Simulation summary

Q: What does DFT (PBEsol) give for Li2MoS4 (Fd-3m)?
A: The ν_VRH is 0.298, the longitudinal sound velocity vl (polycrystalline) is 4.492 km/s, the aggregate shear-wave velocity VS is 2.410 km/s, the ΘD (elastic) is 297.9 K and the hole effective mass (harmonic mean over directions) is 0.538 mₑ.

Q: What does DFT (PBEsol) give for NbPt2 (Fd-3m) (on the lattice of NbNi2)?
A: The ν_VRH is 0.325, the longitudinal sound velocity vl (polycrystalline) is 7.621 km/s, the aggregate shear-wave velocity VS is 3.880 km/s and the ΘD (elastic) is 557.6 K.

Q: What does rev-vdW-DF2 give for rock-salt CaO (Fm-3m)?
A: The ν_VRH is 0.210, the longitudinal sound velocity vl (polycrystalline) is 8.053 km/s, the aggregate shear-wave velocity VS is 4.876 km/s and the ΘD (elastic) is 665.7 K.
In the lab, it shows a Poisson's ratio of 0.22 (polycrystal, 273 K), a longitudinal speed of sound of 7.933 km/s (rock salt, 273 K, Hill average of single-crystal constants, ultrasonic pulse), a transverse speed of sound of 4.739 km/s (rock salt, 273 K, Hill average of single-crystal constants, ultrasonic pulse) and a Debye temperature of 674.4 K (rock salt, single crystal, 298 K, from elastic constants, Hill average from single-crystal constants).

Task: estimate the DFT-LDA result for silicon (Pm-3m).
Answer: ν_VRH 0.377, longitudinal sound velocity vl (polycrystalline) 6.864 km/s, aggregate shear-wave velocity VS 3.046 km/s and ΘD (elastic) 407.7 K
Measurements on Si (Fd-3m) find a longitudinal speed of sound of 9101 m/s and a transverse speed of sound of 5.39 km/s (single crystal). Measurements on Si (diamond, Fd-3m) find a Poisson's ratio of 0.22 (single crystal). Measurements on Si (phase not stated) find a Debye temperature of 645 K (low-temperature value).

Task: estimate the HSE06 hybrid DFT result for intermetallic Ta4CoRh (F-43m) (remark: not the ground state; doubtful).
Answer: ν_VRH 0.322, longitudinal sound velocity vl (polycrystalline) 4.379 km/s, aggregate shear-wave velocity VS 2.244 km/s and ΘD (elastic) 291.2 K

Task: estimate the r2SCAN meta-GGA result for B20 AlPd.
Answer: ν_VRH 0.315, longitudinal sound velocity vl (polycrystalline) 5.808 km/s, aggregate shear-wave velocity VS 3.021 km/s and ΘD (elastic) 413.8 K

Task: estimate the r2SCAN meta-GGA result for BiTlF6 (bismuth thallium fluoride) (R-3) (remark: doubtful: two programs disagree under PBEsol).
Answer: ν_VRH 0.239

Task: estimate the HSE06 hybrid DFT result for MgHf3N4 (Pm-3m).
Answer: ν_VRH 0.212, longitudinal sound velocity vl (polycrystalline) 6.711 km/s, aggregate shear-wave velocity VS 4.058 km/s and ΘD (elastic) 595.8 K

Q: What does HSE06 hybrid DFT give for intermetallic HfNi4Cd (F-43m)?
A: The ν_VRH is 0.318, the longitudinal sound velocity vl (polycrystalline) is 4.990 km/s, the aggregate shear-wave velocity VS is 2.575 km/s and the ΘD (elastic) is 363.3 K.

Task: estimate the DFT-LDA result for CTe2 (Cmce) (at 4 GPa) (remark: doubtful).
Answer: ν_VRH 0.262

Q: What does B3LYP give for CsVN2 (cesium vanadium nitride) (Fd-3m)?
A: The ν_VRH is 0.306, the longitudinal sound velocity vl (polycrystalline) is 6.118 km/s, the aggregate shear-wave velocity VS is 3.235 km/s and the ΘD (elastic) is 408.1 K.

Task: estimate the DFT (PBEsol) result for Rb2NbI6 (Fm-3m).
Answer: ν_VRH 0.299, longitudinal sound velocity vl (polycrystalline) 2.110 km/s, aggregate shear-wave velocity VS 1.130 km/s and ΘD (elastic) 110.4 K

Q: What does DFT (PBEsol) give for Sr3MgO4 (strontium magnesium oxide) (Pm-3m)?
A: The ν_VRH is 0.235, the longitudinal sound velocity vl (polycrystalline) is 6.340 km/s, the aggregate shear-wave velocity VS is 3.731 km/s and the ΘD (elastic) is 493.7 K.

Task: estimate the r2SCAN meta-GGA result for intermetallic V2MoFe (Fm-3m).
Answer: ν_VRH 0.289, longitudinal sound velocity vl (polycrystalline) 7.001 km/s, aggregate shear-wave velocity VS 3.816 km/s and ΘD (elastic) 541.0 K

Q: What does r2SCAN meta-GGA give for YCuF6 (R-3) (remark: doubtful: two programs disagree under PBEsol)?
A: The ν_VRH is 0.130.

Q: What does HSE06 hybrid DFT give for Rb3CrH6 (rubidium chromium hydride) (Fm-3m)?
A: The ν_VRH is 0.260, the longitudinal sound velocity vl (polycrystalline) is 3.576 km/s, the aggregate shear-wave velocity VS is 2.038 km/s and the ΘD (elastic) is 260.2 K.

Task: estimate the DFT (PBEsol) result for AsBa4Te3 (Pm-3m).
Answer: ν_VRH 0.293, longitudinal sound velocity vl (polycrystalline) 3.228 km/s, aggregate shear-wave velocity VS 1.747 km/s and ΘD (elastic) 169.1 K

Task: estimate the WC result for half-Heusler hafnium nickel tin.
Answer: ν_VRH 0.251, longitudinal sound velocity vl (polycrystalline) 4.856 km/s, aggregate shear-wave velocity VS 2.799 km/s and ΘD (elastic) 350.3 K
Experimentally, it has a Poisson's ratio of 0.223 (half-Heusler, polycrystal, hot-pressed).

Task: estimate the r2SCAN meta-GGA result for intermetallic Mo3Pd (Pm-3n) (with the lattice vectors of Nb3Pd).
Answer: ν_VRH 0.362, longitudinal sound velocity vl (polycrystalline) 4.640 km/s, aggregate shear-wave velocity VS 2.160 km/s and ΘD (elastic) 279.9 K

Q: What does AM05 give for TiPtPb (F-43m)?
A: The ν_VRH is 0.347, the longitudinal sound velocity vl (polycrystalline) is 4.077 km/s, the aggregate shear-wave velocity VS is 1.972 km/s and the ΘD (elastic) is 240.6 K.

Q: What does SG4 give for LiVRuSi (lithium vanadium ruthenium silicide) (F-43m) (with the lattice vectors of LiTaRuSi)?
A: The ν_VRH is 0.242, the longitudinal sound velocity vl (polycrystalline) is 6.247 km/s, the aggregate shear-wave velocity VS is 3.642 km/s and the ΘD (elastic) is 506.3 K.

Q: What does r2SCAN meta-GGA give for MgHg3Te4 (P-43m)?
A: The ν_VRH is 0.344, the longitudinal sound velocity vl (polycrystalline) is 2.928 km/s, the aggregate shear-wave velocity VS is 1.429 km/s and the ΘD (elastic) is 146.0 K.

Task: estimate the DFT (PBEsol) result for intermetallic Pt7Pb (Fm-3m).
Answer: ν_VRH 0.400, longitudinal sound velocity vl (polycrystalline) 3.885 km/s, aggregate shear-wave velocity VS 1.586 km/s and ΘD (elastic) 212.5 K

Task: estimate the DFT (PBEsol) result for barium titanium selenide (Pm-3m).
Answer: ν_VRH 0.311, longitudinal sound velocity vl (polycrystalline) 4.337 km/s, aggregate shear-wave velocity VS 2.270 km/s and ΘD (elastic) 259.2 K

Q: What does r2SCAN meta-GGA give for copper(I) selenide (Pn-3m)?
A: The ν_VRH is 0.494.

Task: estimate the DFT (PBEsol) result for intermetallic LaGa2 (Fd-3m).
Answer: ν_VRH 0.249, longitudinal sound velocity vl (polycrystalline) 4.248 km/s, aggregate shear-wave velocity VS 2.455 km/s and ΘD (elastic) 294.4 K

Q: What does r2SCAN meta-GGA give for GeS4Sc2 (Fd-3m) (with the lattice vectors of Sc2GeSe4)?
A: The ν_VRH is 0.414, the longitudinal sound velocity vl (polycrystalline) is 4.199 km/s, the aggregate shear-wave velocity VS is 1.607 km/s and the ΘD (elastic) is 183.5 K.

Q: What does DFT (PBEsol) give for rock-salt titanium carbide (Fm-3m)?
A: The ν_VRH is 0.212, the longitudinal sound velocity vl (polycrystalline) is 10.18 km/s, the aggregate shear-wave velocity VS is 6.155 km/s, the ΘD (elastic) is 943.4 K and the mean carrier speed at the Fermi energy is 5.593 10⁵ m/s.
When it is measured, the Poisson's ratio is 0.19 (ceramic, 298 K, hot-pressed, pulse echo overlap), the longitudinal speed of sound is 10.12 km/s (ceramic, ultrasonic pulse-echo), the transverse speed of sound is 6.1 km/s (ceramic, 96% dense, pulse-echo ultrasonic) and the Debye temperature is 940 K (from elastic constants, per gram-atom basis, average or preferred value).

Q: What does DFT (PBEsol) give for AtBaNaO6Sr (F-43m)?
A: The ν_VRH is 0.364, the longitudinal sound velocity vl (polycrystalline) is 4.293 km/s, the aggregate shear-wave velocity VS is 1.982 km/s and the ΘD (elastic) is 271.5 K.

Task: estimate the LDA+U result for Cs2NaInF6 (cesium sodium indium fluoride) (Fm-3m).
Answer: ν_VRH 0.278, longitudinal sound velocity vl (polycrystalline) 4.130 km/s, aggregate shear-wave velocity VS 2.292 km/s and ΘD (elastic) 300.4 K

Q: What does DFT (PBEsol) give for intermetallic Ni3Ag (Pmm2)?
A: The ν_VRH is 0.358, the longitudinal sound velocity vl (polycrystalline) is 5.155 km/s, the aggregate shear-wave velocity VS is 2.427 km/s and the ΘD (elastic) is 354.8 K.

Q: What does DFT (PBEsol) give for AgINi2O6 (R3) (remark: not the ground state)?
A: The ν_VRH is 0.390, the longitudinal sound velocity vl (polycrystalline) is 5.286 km/s, the aggregate shear-wave velocity VS is 2.243 km/s and the ΘD (elastic) is 335.9 K.